Simulation summary

With HSE06 + a hydrogenic model with r2SCAN's band mass, we obtain for interstitial Al in In4AsP3 (P-43m) (an ordered alloy) (remark: a lower state may be missing; this method missed its lab check) a transition level above valence band (+1/0) of 1.15 eV and a transition level below conduction band (+1/0) of 0.00 eV.
With r2SCAN on r2SCAN+rVV10 geometries, we obtain for a C atom (in C2H5; bonded to 2 H and C, and to In of the surface) of reacted InEt3 (split into C4H10In (on O) and C2H5 (on In)) on clean surface of InGaZnO4 in the amorphous phase (adsorbate coverage of 0.86 per nm²) (remark: one small patch, and a learned potential made the glass; other products may be lower) a Bader charge of C (ground state) of -0.35 e, a Bader charge of C (with the core hole, counting its charge) of -1.16 e and an adsorbate's gain of Bader electrons with the core hole (which overstates the charge transfer) of 0.44.
With CCSD(T)//ωB97X-D3(BJ), we obtain for dissociative electron attachment to gas-phase MoH2Cl4 yielding Cl⁻ and MoH2Cl3 (remark: not checked against measurements; some of this molecule's thresholds have a large triples correction; the neutral has a lower form) a thermochemical threshold energy at 0 K of -1.59 eV.
With r2SCAN-D4//ωB97X-D3(BJ), we obtain for gaseous AlI (name: aluminium monoiodide) an adiabatic ionization energy of 8.50 eV.
With PBEsol at r2SCAN's lattice, we obtain for interstitial F in diamond cubic Si (Fd-3m) (charge -1, Td symmetry) (remark: may depend on the cell's size and k-points) a mean distance from F to 4 Si neighbours (for the defect's F) of 2.327 Å.
With r2SCAN+rVV10, we obtain for Ba-alloyed SrTiO3 perovskite with 3 Ba on the Sr sublattice per 4 formula units (lowest arrangement found, (001) film at -3% biaxial strain, space group P4mm, pseudocubic axes a ≤ b) (remark: this method missed its lab check; for one orientation of the dopants; the cell is polar, so this may be a frozen ferroelectric's response; r2SCAN+rVV10 missed a lab check of how strain shifts anatase's soft mode; omits the quantum motion that keeps real SrTiO3 non-polar) a soft-mode frequency along a of 182 cm-1, a soft-mode frequency along b of 182 cm-1, a soft-mode frequency along c of 173 cm-1, a soft-mode share of the ionic permittivity along a of 0.44, a soft-mode share of the ionic permittivity along b of 0.44 and a soft-mode share of the ionic permittivity along c of 0.43.
With HSE06, we obtain for Si at an interstitial site (Si_i) in sapphire (Al2O3) (in the lowest-energy configuration along its migration path) (remark: depends on the cell's size; a rival form or path lies close; not checked against measurements) a relaxation volume (charge +4, Fermi level at the valence band top) of 15.3 Å³ and a relaxation volume (charge +4, Fermi level at the conduction band bottom) of 48.2 Å³.
Calculations on an N vacancy near the interface of pseudomorphic Al0.25Ga0.75N on GaN(0001) (1.6 Å into the Al0.25Ga0.75N from interface 2, the N face, (000-1), of GaN against Al0.25Ga0.75N, at a site bonded to 1 Al + 3 Ga, Fermi level at the VBM of GaN, against N2 molecules) with r²SCAN (remark: one site in one model; not checked against measurements) yield a formation energy (charge +3) of 2.50 eV, a formation energy (charge +2) of 2.40 eV, a formation energy (charge +1) of 2.27 eV, a formation energy (charge 0) of 4.74 eV and a formation energy (charge -1) of 7.46 eV.
Calculations on the reaction As-Se + H2O → As-OH + H-Se of one molecule with one As-Se bond in amorphous As2Se3 (at one 2.4 Å bond picked as typical, with the attacked As bonded to 3 Se, and the leaving Se to 1 Se and 1 As at an angle of 97° to the bond, in the product) with r2SCAN+rVV10 (remark: a learned potential made the glass) yield a Bader charge of the attacked As of 0.94 e, a Bader charge of the leaving Se of 0.06 e, a Bader charge of the molecule's O of -1.18 e and a Bader charge of the transferred H of -0.02 e.
Calculations on the H-F pair (H_i–F_O) in Si2N2O (Cmc2_1) (charge -1, spin 1/2, about Cs symmetry, nucleus: O with 2 Si at 1.63 Å, 3.66 Å from the atom with the most spin) with r2SCAN on HSE06 geometries (remark: this charge is never the stable one) yield a quadrupole coupling eQVzz/h of ¹⁷O of -4.84 MHz and a net spin on the atom (in its Voronoi cell) of 0.009 electrons.
Calculations on tetrakis(dimethylamido)hafnium adsorbed on a full inhibitor layer of 1,2,4-triazole (bound by triazole + OH* → C2H2N3* + H2O; 3.4 per nm²) on amorphous SiO2 with 4.1 OH/nm² (1.45 nm² periodic slab model) with transition-state theory on rev-vdW-DF2//r2SCAN+rVV10 (remark: not checked against measurements; one patch of a glass that a learned potential made; the slab has a lower form; with estimated vibrations) yield a log10 of the rate constant of molecular desorption in s⁻¹ (150 °C) of 12.3.
With ωB97M-V/SMD//B3LYP-D4, we obtain for the second transition state in the aqueous cleavage of the Si-H bond of Si(OSiH3)3-H (a cluster model of silicon's native oxide) by HF2⁻ with NH4⁺ (3 further explicit waters, etchant at 1 mol/L, its parts already together, associative path; at this point: Si-F forms, Si-H breaks and H transfer) a Si-H Wiberg bond order (bond to the leaving group) of 0.29, an intrinsic atomic orbital charge on the central Si of 1.85 e and an intrinsic atomic orbital charge on the leaving H of -0.31 e.
With r2SCAN+rVV10 on rev-vdW-DF2 geometries, we obtain for an ordered monolayer of the amine C6H7N (R-NH2 → RNH2*, R = phenyl) on clean (100) facet of TiN (molecular coverage 3.2 nm⁻², 2 per periodic cell) (remark: this kind of calculation missed its lab check; such changes were mostly too negative) a change in work function on coating of -0.74 eV.
Calculations on the SiH3⁻ + SeH fragmentation channel of gas-phase SeH(SiH3)⁻ with ωB97M-V//ωB97X-D3(BJ) (remark: not checked against measurements; the ion is at best metastable) yield a dissociation energy at 0 K of 1.47 eV.
With r2SCAN + harmonic transition-state theory, we obtain for regular O site near the interface between amorphous InGaZnO4 and amorphous SiO2 on top of it (0.8 Å into the amorphous InGaZnO4 from interface 1, total charge +1, reaction: O-H → H on another O, sought towards the channel's middle) (remark: one path at one site in one model; may include a change elsewhere in the stack; only H's modes are counted, with one too many at the saddle; no tunnelling; not checked against measurements) a kinetic isotope effect on the forward rate, hydrogen over deuterium (at 125 °C) of 1.8, a kinetic isotope effect on the forward rate, hydrogen over deuterium (at 400 °C) of 1.3, a kinetic isotope effect on the reverse rate, hydrogen over deuterium (at 125 °C) of 2.1 and a kinetic isotope effect on the reverse rate, hydrogen over deuterium (at 400 °C) of 1.5.
With PBEsol, we obtain for a (101) superlattice of rutile TiO2 and SiO2 (2 and 1 cation planes in turn, stress-free, space group P21/c, the ideal rutile cell's axes, single domain at 0 K and fixed strain) (remark: the same calculation in r2SCAN+rVV10 missed its lab check; undoped rutile TiO2 comes out much too soft) a mean static permittivity of 39.4, a static permittivity normal to the layers of 39.3, a static permittivity along a of 34.0, a static permittivity along b of 47.9 and a static permittivity along c of 36.3.
With ωB97M-V//ωB97X-D3(BJ), we obtain for the gas-phase dissociation PH(OH)⁺ → PH + OH⁺ (remark: not checked against measurements) a dissociation energy at 0 K of 8.64 eV.
Calculations on a free pair of neutral zinc and thallium atoms (lowest of the calculated electronic states) with scalar-relativistic r2SCAN yield a highest occupied orbital energy (1.4 Å apart) of -4.88 eV, a highest occupied orbital energy (1.5 Å apart) of -4.58 eV, a highest occupied orbital energy (1.6 Å apart) of -4.39 eV, a highest occupied orbital energy (1.8 Å apart) of -4.10 eV, a highest occupied orbital energy (2 Å apart) of -3.87 eV and a highest occupied orbital energy (2.2 Å apart) of -3.67 eV.
With PBEsol, we obtain for the Σ13 (510)[001] symmetric tilt grain boundary in diamond-cubic C (remark: from thin grains and few k-points, so it can be tenths of an eV off; a lower structure may exist) a highest occupied level relative to the bulk valence band maximum of -0.47 eV and a lowest empty level relative to the bulk conduction band minimum of -0.81 eV.
With RPBE//rev-vdW-DF2, we obtain for Al(CH3CH(CH2)CH3)(CH3CH(CH3)O) adsorbed on Al-terminated γ-TiAl(110) (remark: the same calculation in rev-vdW-DF2 missed its lab check) a formation energy (against Al(s), CH4(g), H2O(g) and H2(g)) of 4.23 eV.
Calculations on tetragonal (P42/nmc) ZrO2 with Al on 6.25% of the cation sites and W on 3.12% of the cation sites (stress-free, one quasi-random Zr29Al2WO64 cell) with r2SCAN+rVV10 (remark: not checked against measurements; the tetragonal cell is distorted, and is tetragonal only on average) yield a Hill bulk modulus of 178 GPa and a Hill shear modulus of 47 GPa.
With r²SCAN, we obtain for Gd-substituted polar orthorhombic HfO2 with Gd on 6.25% of cation sites and 1.56% of the O sites vacant to compensate it (ε_biax = +2%, (001) film, one Hf30Gd2O63 SQS, monodomain, axes: 1 long, 3 along P (P = 0 in fluorite)) (remark: not checked against measurements) a piezoelectric constant d33,f of a clamped film (along its normal) of -6.26 pm/V.
With binary-encounter-Bethe (BEB) theory on Hartree-Fock orbitals with an ωB97M-V threshold, we obtain for gaseous Ti(O)H2 (name: dihydridooxotitanium) (remark: not checked against measurements; Hartree-Fock's electronic state may differ from DFT's) a total electron-impact ionization cross section at 12 eV of 0.153 Å², a total electron-impact ionization cross section at 15 eV of 0.937 Å², a total electron-impact ionization cross section at 20 eV of 2.44 Å², a total electron-impact ionization cross section at 30 eV of 4.25 Å², a total electron-impact ionization cross section at 50 eV of 5.57 Å² and a total electron-impact ionization cross section at 70 eV of 5.88 Å².
Calculations on SiH2Cl2* dissociation to SiH2Cl* + Cl* on Si-terminated IrSi(011) (cell axes ordered b < a < c) with r2SCAN+rVV10//rev-vdW-DF2 (remark: not checked against measurements) yield a reaction energy (each species adsorbed separately) of -2.05 eV.